Relaxed structures from a DFT study of atomic Cl adsorbed on Si-terminated tetragonal WSi2(112) precovered with 8.0 Cl per nm²

They can include metastable forms and reference structures, such as a clean host or a free molecule. Learned potentials proposed many of the starting structures, and made any amorphous part.

A slab (Cl11Si60W24), relaxed in rev-vdW-DF2 with the first 48 atoms held:
95
Lattice="12.8777 0 0 -3.2607 9.6582 0 0 0 25" pbc="T T F"
Si 3.079 3.092 6
Si 9.518 3.092 6
Si -0.154 6.311 6
Si 6.285 6.311 6
Si 3.051 9.531 6
Si 9.49 9.531 6
Si 5.51 2.3 6.67
Si 11.949 2.3 6.67
Si 2.276 5.519 6.67
Si 8.715 5.519 6.67
Si -0.957 8.739 6.67
Si 5.482 8.739 6.67
W 1.479 1.485 7.322
W 7.918 1.485 7.322
W 4.685 4.705 7.322
W 11.124 4.705 7.322
W 1.451 7.924 7.322
W 7.89 7.924 7.322
Si 3.887 0.671 7.973
Si 10.326 0.671 7.973
Si 0.654 3.89 7.973
Si 7.093 3.89 7.973
Si 3.86 7.109 7.973
Si 10.299 7.109 7.973
Si 3.085 3.098 8.643
Si 9.524 3.098 8.643
Si -0.148 6.317 8.643
Si 6.29 6.317 8.643
Si 3.057 9.537 8.643
Si 9.496 9.537 8.643
W 5.493 2.283 9.294
W 11.932 2.283 9.294
W 2.26 5.503 9.294
W 8.699 5.503 9.294
W -0.973 8.722 9.294
W 5.465 8.722 9.294
Si 1.462 1.468 9.946
Si 7.901 1.468 9.946
Si 4.668 4.688 9.946
Si 11.107 4.688 9.946
Si 1.435 7.907 9.946
Si 7.874 7.907 9.946
Si 3.893 0.676 10.616
Si 10.332 0.676 10.616
Si 0.66 3.896 10.616
Si 7.099 3.896 10.616
Si 3.866 7.115 10.616
Si 10.304 7.115 10.616
W 3.066 3.088 11.236
W 9.509 3.09 11.243
W 3.049 9.527 11.242
W 9.489 9.527 11.238
W -0.157 6.307 11.251
W 6.287 6.309 11.26
Si 2.229 5.527 11.903
Si 8.713 5.509 11.888
Si -0.931 8.706 11.912
Si 5.485 8.76 11.88
Si 5.5 2.291 12.008
Si 11.939 2.283 12.015
Si 1.451 1.493 12.723
Si 11.113 4.67 12.656
Si 1.457 7.922 12.688
Si 7.876 1.477 12.799
Si 4.667 4.674 12.762
Si 7.873 7.898 12.778
W 3.886 7.138 13.119
W 10.332 7.136 13.143
W 3.905 0.688 13.2
W 10.341 0.678 13.202
W 7.133 3.945 13.192
W 0.694 3.957 13.217
Si 3.099 3.081 13.812
Si 9.488 3.093 13.821
Si 6.217 6.296 13.841
Si 3.036 9.477 13.834
Si 9.459 9.516 13.81
Si -0.644 5.911 14.369
Si 2.509 5.465 14.476
Si 8.646 5.772 14.513
Si 5.484 8.801 14.509
Si -1.097 8.979 14.512
Cl 0.031 2.801 15.441
Cl 6.29 3.071 15.444
Si 4.65 1.432 15.467
Si 11.08 1.428 15.466
Cl -0.885 5.698 16.43
Cl 2.584 5.683 16.535
Cl 8.424 5.8 16.58
Cl 5.414 8.499 16.565
Cl -1.123 8.936 16.581
Cl 9.824 2.569 16.73
Cl 5.613 0.125 16.8
Cl 3.412 2.455 16.821
Cl 11.85 0.092 16.872

A slab (Cl11Si60W24), relaxed in rev-vdW-DF2 with the first 48 atoms held:
95
Lattice="12.8777 0 0 -3.2607 9.6582 0 0 0 25" pbc="T T F"
Si 3.079 3.092 6
Si 9.518 3.092 6
Si -0.154 6.311 6
Si 6.285 6.311 6
Si 3.051 9.531 6
Si 9.49 9.531 6
Si 5.51 2.3 6.67
Si 11.949 2.3 6.67
Si 2.276 5.519 6.67
Si 8.715 5.519 6.67
Si -0.957 8.739 6.67
Si 5.482 8.739 6.67
W 1.479 1.485 7.322
W 7.918 1.485 7.322
W 4.685 4.705 7.322
W 11.124 4.705 7.322
W 1.451 7.924 7.322
W 7.89 7.924 7.322
Si 3.887 0.671 7.973
Si 10.326 0.671 7.973
Si 0.654 3.89 7.973
Si 7.093 3.89 7.973
Si 3.86 7.109 7.973
Si 10.299 7.109 7.973
Si 3.085 3.098 8.643
Si 9.524 3.098 8.643
Si -0.148 6.317 8.643
Si 6.29 6.317 8.643
Si 3.057 9.537 8.643
Si 9.496 9.537 8.643
W 5.493 2.283 9.294
W 11.932 2.283 9.294
W 2.26 5.503 9.294
W 8.699 5.503 9.294
W -0.973 8.722 9.294
W 5.465 8.722 9.294
Si 1.462 1.468 9.946
Si 7.901 1.468 9.946
Si 4.668 4.688 9.946
Si 11.107 4.688 9.946
Si 1.435 7.907 9.946
Si 7.874 7.907 9.946
Si 3.893 0.676 10.616
Si 10.332 0.676 10.616
Si 0.66 3.896 10.616
Si 7.099 3.896 10.616
Si 3.866 7.115 10.616
Si 10.304 7.115 10.616
W 3.066 3.09 11.239
W 9.509 3.085 11.221
W 3.05 9.534 11.241
W -0.168 6.32 11.278
W 6.289 6.312 11.255
W 9.493 9.517 11.264
Si 2.277 5.525 11.873
Si 8.736 5.503 11.876
Si 5.483 8.762 11.875
Si 5.508 2.299 12.004
Si 11.915 2.299 12.009
Si -0.94 8.722 11.962
Si 1.452 1.512 12.661
Si 4.683 4.676 12.748
Si 7.859 7.895 12.736
Si 7.895 1.494 12.76
Si 11.094 4.654 12.769
Si 1.44 7.94 12.849
W 3.883 7.143 13.114
W 3.923 0.731 13.21
W 10.339 0.681 13.205
W 0.716 3.899 13.169
W 7.14 3.941 13.176
W 10.264 7.128 13.187
Si 3.093 3.124 13.824
Si 9.509 3.138 13.811
Si 0.051 6.178 13.826
Si 6.18 6.313 13.829
Si 3.069 9.516 13.825
Si 9.407 9.487 13.848
Si 2.486 5.507 14.488
Si 8.505 5.785 14.465
Si 5.477 8.812 14.511
Si -1.233 9.511 14.587
Cl -0.107 3.01 15.439
Cl 6.402 3.05 15.433
Cl -1.342 6.532 15.416
Si 4.721 1.512 15.454
Si 11.012 1.499 15.459
Cl 2.254 5.732 16.548
Cl 8.44 5.851 16.549
Cl 5.38 8.494 16.567
Cl 9.723 2.626 16.708
Cl -1.217 9.404 16.66
Cl 5.565 0.185 16.843
Cl 3.539 2.682 16.767
Cl 11.765 0.203 16.91

A slab (Cl11Si60W24), relaxed in rev-vdW-DF2 with the first 48 atoms held:
95
Lattice="12.8777 0 0 -3.2607 9.6582 0 0 0 25" pbc="T T F"
Si 3.079 3.092 6
Si 9.518 3.092 6
Si -0.154 6.311 6
Si 6.285 6.311 6
Si 3.051 9.531 6
Si 9.49 9.531 6
Si 5.51 2.3 6.67
Si 11.949 2.3 6.67
Si 2.276 5.519 6.67
Si 8.715 5.519 6.67
Si -0.957 8.739 6.67
Si 5.482 8.739 6.67
W 1.479 1.485 7.322
W 7.918 1.485 7.322
W 4.685 4.705 7.322
W 11.124 4.705 7.322
W 1.451 7.924 7.322
W 7.89 7.924 7.322
Si 3.887 0.671 7.973
Si 10.326 0.671 7.973
Si 0.654 3.89 7.973
Si 7.093 3.89 7.973
Si 3.86 7.109 7.973
Si 10.299 7.109 7.973
Si 3.085 3.098 8.643
Si 9.524 3.098 8.643
Si -0.148 6.317 8.643
Si 6.29 6.317 8.643
Si 3.057 9.537 8.643
Si 9.496 9.537 8.643
W 5.493 2.283 9.294
W 11.932 2.283 9.294
W 2.26 5.503 9.294
W 8.699 5.503 9.294
W -0.973 8.722 9.294
W 5.465 8.722 9.294
Si 1.462 1.468 9.946
Si 7.901 1.468 9.946
Si 4.668 4.688 9.946
Si 11.107 4.688 9.946
Si 1.435 7.907 9.946
Si 7.874 7.907 9.946
Si 3.893 0.676 10.616
Si 10.332 0.676 10.616
Si 0.66 3.896 10.616
Si 7.099 3.896 10.616
Si 3.866 7.115 10.616
Si 10.304 7.115 10.616
W 3.065 3.088 11.236
W 9.509 3.09 11.243
W 3.048 9.527 11.242
W 9.489 9.527 11.238
W -0.157 6.307 11.25
W 6.288 6.309 11.26
Si 2.229 5.527 11.903
Si 8.714 5.509 11.888
Si -0.931 8.706 11.912
Si 5.485 8.76 11.88
Si 5.501 2.29 12.008
Si 11.939 2.283 12.014
Si 1.45 1.492 12.723
Si 11.113 4.668 12.657
Si 1.457 7.922 12.688
Si 7.877 1.475 12.799
Si 4.667 4.673 12.763
Si 7.873 7.898 12.776
W 3.887 7.138 13.118
W 10.331 7.135 13.143
W 3.905 0.688 13.199
W 10.342 0.677 13.202
W 7.133 3.945 13.193
W 0.695 3.957 13.217
Si 3.099 3.079 13.812
Si 9.49 3.096 13.821
Si 6.216 6.295 13.841
Si 3.038 9.477 13.834
Si 9.459 9.515 13.809
Si -0.645 5.911 14.369
Si 2.512 5.461 14.476
Si 8.64 5.778 14.513
Si 5.487 8.799 14.508
Si -1.097 8.981 14.511
Cl 0.032 2.798 15.442
Cl 6.294 3.068 15.445
Si 4.649 1.431 15.466
Si 11.08 1.427 15.466
Cl -0.889 5.694 16.428
Cl 2.587 5.684 16.533
Cl 8.422 5.797 16.58
Cl 5.412 8.499 16.564
Cl -1.125 8.935 16.58
Cl 9.829 2.567 16.733
Cl 5.61 0.123 16.799
Cl 3.411 2.455 16.819
Cl 11.849 0.085 16.869

A slab (Cl10Si60W24), relaxed in rev-vdW-DF2 with the first 48 atoms held:
94
Lattice="12.8777 0 0 -3.2607 9.6582 0 0 0 25" pbc="T T F"
Si 3.079 3.092 6
Si 9.518 3.092 6
Si -0.154 6.311 6
Si 6.285 6.311 6
Si 3.051 9.531 6
Si 9.49 9.531 6
Si 5.51 2.3 6.67
Si 11.949 2.3 6.67
Si 2.276 5.519 6.67
Si 8.715 5.519 6.67
Si -0.957 8.739 6.67
Si 5.482 8.739 6.67
W 1.479 1.485 7.322
W 7.918 1.485 7.322
W 4.685 4.705 7.322
W 11.124 4.705 7.322
W 1.451 7.924 7.322
W 7.89 7.924 7.322
Si 3.887 0.671 7.973
Si 10.326 0.671 7.973
Si 0.654 3.89 7.973
Si 7.093 3.89 7.973
Si 3.86 7.109 7.973
Si 10.299 7.109 7.973
Si 3.085 3.098 8.643
Si 9.524 3.098 8.643
Si -0.148 6.317 8.643
Si 6.29 6.317 8.643
Si 3.057 9.537 8.643
Si 9.496 9.537 8.643
W 5.493 2.283 9.294
W 11.932 2.283 9.294
W 2.26 5.503 9.294
W 8.699 5.503 9.294
W -0.973 8.722 9.294
W 5.465 8.722 9.294
Si 1.462 1.468 9.946
Si 7.901 1.468 9.946
Si 4.668 4.688 9.946
Si 11.107 4.688 9.946
Si 1.435 7.907 9.946
Si 7.874 7.907 9.946
Si 3.893 0.676 10.616
Si 10.332 0.676 10.616
Si 0.66 3.896 10.616
Si 7.099 3.896 10.616
Si 3.866 7.115 10.616
Si 10.304 7.115 10.616
W 3.066 3.085 11.237
W 3.041 9.526 11.241
W 9.488 9.528 11.233
W 9.522 3.092 11.29
W -0.154 6.312 11.258
W 6.283 6.309 11.251
Si 2.24 5.531 11.895
Si 8.708 5.513 11.89
Si -0.934 8.71 11.916
Si 5.466 8.755 11.867
Si 5.504 2.283 12.021
Si 11.944 2.286 12.016
Si 11.141 4.698 12.639
Si 1.439 1.487 12.739
Si 1.451 7.917 12.712
Si 7.856 7.889 12.748
Si 7.889 1.488 12.787
Si 4.664 4.668 12.761
W 3.886 7.138 13.115
W 10.317 7.146 13.14
W 10.339 0.64 13.164
W 3.902 0.684 13.213
W 7.127 3.947 13.192
W 0.712 3.971 13.207
Si 3.113 3.078 13.809
Si 6.207 6.299 13.833
Si 3.05 9.478 13.829
Si 9.417 9.517 13.803
Si 9.474 3.227 13.859
Si -0.582 5.989 14.304
Si 2.544 5.45 14.472
Si 8.603 5.816 14.522
Si 5.509 8.787 14.499
Si -1.171 9.043 14.521
Si 10.979 1.918 15.145
Cl 0.038 2.906 15.436
Si 4.66 1.412 15.479
Cl 6.315 3.03 15.461
Cl -0.744 5.883 16.392
Cl 2.67 5.655 16.53
Cl 8.468 5.759 16.599
Cl 5.515 8.488 16.558
Cl -1.512 9.125 16.582
Cl 5.576 0.056 16.801
Cl 3.434 2.433 16.844
Cl 10.447 1.825 17.126
